{"compound": "Al diffusion along the coincidence interface of Cu(111) with Mo(110)", "system": "10:8 surface cells in registry, relative rotation 5.3°, molybdenum strained by 0.3% and -1.7%", "method": "RPBE", "remark": "the same calculation in r2SCAN missed its lab check; an idealized interface", "energy of substitutional Al relative to the lowest-energy Al configuration there [eV]": 0.00, "energy of the Al_Cu–V_Cu pair relative to the most stable Al state there [eV]": 0.92}
{"compound": "gas-phase reaction Hf(CH3O)(MeCp)2(CH3) + SiH(NH2)3 → HfH(MeCp)2(CH3) + Si(NH2)3(OCH3)", "system": "second reactant: a molecular model of a hydride on nitride; surface modeled: silicon nitride", "method": "ωB97X-D3(BJ)", "transition-state entropy at 298 K and 1 bar relative to the separated reactants, singlet path [J/(mol K)]": -210.1, "zero-point energy contribution to the TS enthalpy on the singlet path relative to isolated reactants [kJ/mol]": 8.9}
{"compound": "the product complex of the gas-phase ligand exchange Co(acac)2 + SiCl4 → Co(acac)Cl + SiCl3OC(CH3)(CHC(CH3)(O))", "system": "quartet; acac: acetylacetonate", "method": "ωB97X-D3(BJ)", "length of the Co–O bond that is cleaved in the reaction [Å]": 2.96, "Mayer bond order for the cobalt–oxygen bond that undergoes cleavage in the reaction": 0.00, "length of the Si–Cl bond that is cleaved in the reaction [Å]": 3.91, "Mayer bond order for the silicon–chlorine bond that undergoes cleavage in the reaction": 0.03, "separation of the cobalt and chlorine atoms between which the reaction forms a bond [Å]": 2.22, "MBO of the Co–Cl bond that forms in the reaction": 0.77}
{"compound": "hydroxylated m-HfO2(001) (7.6 μ-OH per nm²)", "system": "band of the antisymmetric Hf-O stretch of O bonded to three Hf (the 2nd highest in wavenumber of 3 such; one mode per cell) at the reacting site after the step O-H* + O-HfCl3* → (O)2HfCl2* + HCl (earlier: HfCl4 binds at O-H and loses Cl as HCl; one surface proton had also moved), A_cell = 1.1 nm²", "method": "DFT-PBEsol", "remark": "such values missed their lab check in r2SCAN+rVV10; the product may have lower forms", "harmonic wavenumber [1/cm]": 623}
{"compound": "cubic BN (F-43m) doped with C on 1.56% of the N sites (1.3×10²¹ cm⁻³)", "system": "periodically repeated neutral impurity with 3m point symmetry, at the pure host's r2SCAN lattice constants, SOC not included", "method": "TASK on r2SCAN geometries", "remark": "not checked against measurements; another form is close in energy, and other methods may prefer it", "shift on doping of the fourth-lowest level into which the valence band edge splits (minority spin) [eV]": 0.922, "spectral weight of the fourth-lowest level into which the valence band edge splits (minority spin) [%]": 12}
{"compound": "amorphous In-Ga-Zn oxide (In:Ga:Zn = 5:1:6)", "system": "O atom (bonded to 1 Ga and 2 Zn; 3.28 Å from the defect) at an O vacancy (charge 0; the missing O was bonded to 1 In and 3 Zn; nearest metals In at 1.8 Å, Zn at 1.9 Å, Zn at 2.1 Å, Zn at 2.7 Å and Zn at 3.7 Å)", "method": "DFT-r2SCAN", "remark": "such values missed their lab check; a learned potential made the glass", "oxygen-17 quadrupolar coupling C_Q [MHz]": 4.95, "quadrupole asymmetry parameter η": 0.27}
{"compound": "wurtzite zinc monoxide", "space_group": "No. 186", "system": "Br on the O site (Br_{O}), q = +1, n_def = 1 × 10²⁰ cm⁻³, no scattering by free carriers", "method": "r2SCAN + T-matrix and Boltzmann transport", "remark": "this method missed its lab check on dopants that give free carriers", "⟨τ_ph-def⁻¹⟩ at 1.5 THz (mass difference only) [ns⁻¹]": 1.0, "⟨τ_ph-def⁻¹⟩ at 2 THz (mass difference only) [ns⁻¹]": 4.2, "⟨τ_ph-def⁻¹⟩ at 3 THz (mass difference only) [ns⁻¹]": 16, "⟨τ_ph-def⁻¹⟩ at 4 THz (mass difference only) [ns⁻¹]": 9.8}
{"compound": "luzonite Ga3AlAs4", "space_group": "P-43m", "system": "Ag on Ga's site, an ordered alloy, in the growth that favours it most, with chemical potentials relative to the elements of 0 eV for Ag and -0.9 eV for Ga", "method": "r2SCAN with HSE06 band edges", "remark": "the defect may not keep this charge in a larger cell; not checked against measurements", "formation energy in the +2 charge state with the Fermi level at the valence band maximum [eV]": 2.67, "formation energy in the +1 charge state with the Fermi level at the valence band maximum [eV]": 2.01}
{"compound": "wurtzite GaN", "space_group": "P63mc", "system": "B on Ga's site next to Fe on Ga's site, in its lowest form at each charge", "method": "DFT-HSE06", "remark": "not checked against measurements", "min eig(P_ij), elastic dipole tensor, q = +1, E_F − E_VBM = 0 (positive for expansion) [eV]": -14.0, "intermediate principal double-force moment of the defect (elastic dipole, positive = expansive), charge +1, Fermi level at the top of the valence band [eV]": -10.4, "maximum eigenvalue of the elastic dipole tensor P_ij for q = +1 and E_F = E_VBM (positive = expansive) [eV]": -0.3}
{"compound": "interstitial H near the interface of Si2N2O on Si(001)", "system": "1.0 Å into the Si from interface 1, bonded to 1 Si at charge +1, bonded to 1 Si at charge -1", "method": "DFT-r2SCAN", "remark": "one site in one model; one charge is only metastable; includes a wider rearrangement of the stack; its depth differs with its charge; the same calculation in HSE06 missed its lab check", "E(+1/-1) − E_V, with E_V of Si [eV]": 1.72}
{"compound": "α-cristobalite SiO2(101) with 4.9 single silanols per nm²", "system": "reaction O-Pd(acac)* + HCOOH → O-Pd(O2CH)* + Hacac (co-reactant's ligand exchange; following O-H* + Pd(acac)2 → O-Pd(acac)* + Hacac; the grafted Pd is bonded to one O and one OH of the surface), 1.63 nm² cell", "method": "rev-vdW-DF2//r2SCAN+rVV10", "remark": "not checked against measurements; other bonds change too", "ΔE_rxn (separated reactants → separated products) [eV]": 1.07, "gaseous product desorption energy [eV]": 0.62}
{"compound": "reaction Al(N(CH3)2)* → Al* + N(CH3)2* on Al/Rh-terminated RhAl(110) precovered with 5.9 P per nm²", "system": "lateral cell area: 1.01 nm²", "method": "harmonic transition-state theory on optB88-vdW//rev-vdW-DF2", "remark": "the same calculation in rev-vdW-DF2 missed its lab check on clean surfaces' barriers; the surface itself rearranges; the barrier may be too high, as the path starts above the reactants' lowest state", "log10(k_f/s⁻¹) at 200 °C": -2.2, "log10(k_f/s⁻¹) at 300 °C": 0.5, "log10(k_f/s⁻¹) at 400 °C": 2.5, "log10 of the site-normalized backward rate constant in s⁻¹ at unit coverages, 300 °C": 9.6}
{"compound": "the aqueous cleavage of the Si-O bond of Si(OSiH3)F2-OSiH3 (a cluster model of SiO2) by water", "system": "1 further explicit water, in pure water, associative path", "method": "ωB97M-V/C-PCM//B3LYP-D4", "remark": "this method missed its lab check", "maximum Gibbs energy rise from the reactants or any minimum to a later transition state at 25 °C [kJ/mol]": 78.2, "log10(k_Eyring/s⁻¹) per bond at 25 °C in pure water": -0.9}
{"compound": "orthorhombic iridium monosilicide", "space_group": "No. 62", "system": "Zr diffusion via vacancies, Ir-substitutional, in a pair with V_Ir, axes chosen so that c > a > b", "method": "DFT-r2SCAN", "net Bader charge of the Zr atom in the transition state [e]": 1.48, "magnetic moment of Zr at the transition state [μB]": 0, "relaxation volume at the saddle point [Å3]": 11.8, "d_min(Zr-Si) at the TS [Å]": 2.38, "d_min(Zr-Ir) at the TS [Å]": 3.00}
{"compound": "4H-carborundum", "system": "complex of a C-on-Si antisite defect and a F interstitial defect (C_{Si}–F_{i}), Si(h) site, total magnetization 1 μ_B (q = 0) and 0 μ_B (q = -1), metastable structure at q = -1", "method": "DFT-HSE06", "remark": "one charge is never the lowest (negative U); the pair isn't bound at some charges", "ε(−/0) − E_v [eV]": 2.85, "E_c − ε(−/0) [eV]": 0.29}
{"compound": "orthorhombic titanium monosilicide", "space_group": "No. 62", "system": "(1 0 0)-oriented surface, FeB-type structure, axes b < c < a, 19.5 Å slab, relaxed in the 1×1 cell, cut between atomic planes 0.96 Å apart, with Ti outermost on both sides, for the outermost Ti atom", "method": "DFT-r2SCAN", "remark": "r2SCAN probably overstates the clean faces' magnetism", "atomic displacement along the outward surface normal from the bulk-truncated position [Å]": -0.35, "displacement parallel to the surface from the ideal bulk site [Å]": 0.08, "Bader charge [e]": 1.06, "shortest titanium-silicon distance [Å]": 2.452}
{"compound": "a-InGaZnO (In:Ga:Zn = 2:3:1)", "system": "mean spectrum of 8 random O atoms, defect-free, melt-quenched sample 7, broadened by 1 eV, energy scale aligned to the experimental peak of ZnO", "method": "LAK with a full core hole on r2SCAN geometries", "remark": "not checked against measurements; a learned potential made the glass", "O K-edge absorption cross section at the 1st of 2 peaks [Mb]": 0.96, "maximum cross-section σ_max of O K-edge absorption peak 2 of 2 [Mb]": 0.87}
{"compound": "Si–Si bond scission in SiF3-SiF3 (Si cluster model) by aqueous OH⁻", "system": "3 additional explicit water molecules, 1 M etchant, associative mechanism", "method": "ωB97M-V/SMD//B3LYP-D4", "remark": "this method missed its lab check", "maximum Gibbs energy rise from the reactants or any minimum to a later transition state at 25 °C [kJ/mol]": 35.5, "log10 of the Eyring rate constant per bond (s⁻¹) at 25 °C and 1 M etchant": 6.6, "decimal logarithm of the second-order Eyring rate coefficient per bond in dm³ mol⁻¹ s⁻¹ at 25 °C and infinite dilution": 6.6}
{"compound": "a-Si3N4 surface model with 4.3 NH2 sites and 4.3 NH sites per nm²", "system": "etch step (*N)3SiF + HF(g) → (*N)2SiF2 + *NH (HF breaking the Si-N back bond, with a neighbouring group of the surface as the proton's relay), attack on the 1.78 Å bond of the Si with pre-reaction bonds to F (1.60 Å) and N (1.73, 1.76, 1.78 Å), in a cell of 1.16 nm²", "method": "HSE06-D3(BJ)//r2SCAN+rVV10", "remark": "one patch of a glass that a learned potential made; one site of one small amorphous model; the surface is metastable, as it has a lower form", "calculated band gap of the thin slab before the reaction step, including surface states [eV]": 4.57, "slab valence band maximum (VBM) including surface states, relative to vacuum, before reaction [eV]": -5.57, "lowest unoccupied level of the slab relative to the vacuum level before reaction [eV]": -1.00}
{"compound": "w-aluminium nitride", "system": "complex of Hf on the Al site and a N vacancy defect (Hf_{Al}–Vac_{N}), μ_tot(q = +2) = 0 μB, μ_tot(q = +1) = 1 μB", "method": "HISS", "remark": "the pair isn't bound at some charges; this method missed its lab check", "ε(+/2+) − E_v [eV]": 3.32, "E_c − ε(+/2+) [eV]": 3.30}
{"compound": "the gas-phase ligand exchange TiH(CH3)Cl2 + SiH4 → TiH2(CH3)Cl + SiH3Cl", "method": "transition-state theory with Eckart tunneling on PBE0-D3(BJ)//ωB97X-D3(BJ)", "remark": "not checked against measurements", "log10 k at 100 °C (high-pressure limit, k in cm³ molecule⁻¹ s⁻¹)": -27.1, "log10 k at 200 °C (high-pressure limit, k in cm³ molecule⁻¹ s⁻¹)": -24.2, "log10 k at 300 °C (high-pressure limit, k in cm³ molecule⁻¹ s⁻¹)": -22.3, "log10 k at 400 °C (high-pressure limit, k in cm³ molecule⁻¹ s⁻¹)": -20.9}
{"compound": "H_Rh in Rh(100) (site depth 1.8 Å)", "system": "H at the vacancy edge, cost of creating the vacancy included", "method": "rev-vdW-DF2", "H z-coordinate relative to the top atoms of the clean slab (positive towards vacuum) [Å]": 0.49, "off-center displacement of H [Å]": 2.32, "closest hydrogen–rhodium contact distance [Å]": 1.95, "Bader charge on H [e]": -0.15, "largest shift in a host atom's position [Å]": 0.10}
{"compound": "hydroxylated anatase TiO2(001) surface (4.7 terminal OH/nm²)", "system": "Ti atom (in F2HOTi; bonded to 2 F and O, and to 2 O of the surface) of the adsorbed product of the step O-TiF3* + H2O → O-TiF2(OH)* + HF (earlier: TiF4 binds at O-H and loses F as HF), adsorbate coverage of 0.78 per nm²", "method": "PBEsol ΔSCF on r2SCAN+rVV10 geometries", "remark": "its lab check passed, but had no case like this; the real surface's full reconstruction is left out; the product may have lower forms; less sure, as electrons probably drifted into a level that the hole pulls down; less sure for a transition metal in a compound", "ΔBE(Ti 2p3/2) vs. the substrate peak [eV]": 0.37}
{"compound": "surface reaction SiBr3N(CH3)2_ads → SiBr2N(CH3)2_ads + Br_ads on C54-type TiSi2(131) terminated by both Si and Ti atoms (axis convention a < b < c)", "method": "harmonic transition-state theory on rev-vdW-DF2", "remark": "this method missed its lab check on barriers; no saddle was found on the path", "log10(k_f/s⁻¹) at 200 °C": 12.1, "log10(k_f/s⁻¹) at 300 °C": 12.2, "log10(k_f/s⁻¹) at 400 °C": 12.3, "log10 of the probability of reaction per surface impingement from the gas at 300 °C": 0.0}